Compound, System, Theory, Site spin magnetisation (Voronoi-cell integration) [electrons]
monoclinic HfO2, "O(i)-Si(Hf) complex, charge +1, spin 1/2, about C1 symmetry, nucleus: Si with 6 O at 1.72 to 1.88 Å, part of the defect, 1.83 Å from the atom with the most spin", DD-PBE0 on HSE06 geometries, -0.007
3C-CSi, "V(C)-N(C) complex, 3C polytype, charge 0, spin 1/2, about Cs symmetry, nucleus: Si with 3 C at 1.87 to 1.92 Å and 1 Si at 2.64 Å, with the most spin, mean of 2 alike", r2SCAN on HSE06 geometries, 0.220
c-Si, "Mo(Si), charge -1, spin 1/2, about D2d symmetry, nucleus: Si with 4 Si at 2.36 Å, 6.67 Å from the atom with the most spin, mean of 8 alike", DD-PBE0 on HSE06 geometries, 0.000